First-principles data

We ran HSE06@PBE on ordered Sn0.1Si0.4Ge0.5 (Cm, No. 8) (uniaxial strain ∥ [001]: -2%) and found that its calculated electronic band gap is 0.81 eV.
When ordered Ta0.5Nb0.5C (R-3m, No. 166) is calculated with PBEsol, the lattice parameter a is 3.143 Å, the unit-cell parameter c is 15.40 Å, the density is 11.26 g cm⁻³, the average nearest-neighbor distance ⟨dNN⟩ is 2.217 Å, the minimum first-shell coordination distance d_min of Ta is 2.212 Å and the longest Ta bond length in the first coordination shell is 2.212 Å.
When Mo3SnS8 (P-6m2) (-0.5% biaxial strain in the (0001) plane) is calculated with rev-vdW-DF2, the volume per atom is 18.8 A^3/atom.
When Al5Ti3 (Pmmm, No. 47) (+1.5% (001) biaxial strain) is calculated with r2SCAN, the longest Ti bond length in the first coordination shell is 2.937 Å and the out-of-plane strain ε⊥ for the (001) orientation is -1.022 %.
When an isolated sheet of SbI3 is calculated with PBEsol, the CBM depth below vacuum is 3.92 eV.
When PbSnCaCl6 (P312, No. 149) (-1.2% (0001) biaxial strain) is calculated with PET-OMat-S (machine-learned potential), the volume per atom is 30.8 A^3/atom.
When ordered Ba0.5Ca0.5TiO3 (P4mm, No. 99) is calculated with rigid-ion Morse (force field) (remark: doubtful: it relaxed to a cell whose proportions differ from the given one's by over 8%), the Hill shear modulus is 86.89 GPa, the Hill-averaged Young's modulus is 222.5 GPa, the second-order elastic constant C11 is 316.4 GPa, the second-order elastic constant C12 is 62.16 GPa, the second-order elastic constant C13 is 126.7 GPa and the second-order elastic constant C33 is 254.1 GPa.
When AlBN2 (P3m1) is calculated with GW (G₀W₀@PBEsol), the calculated electronic band gap is 5.44 eV.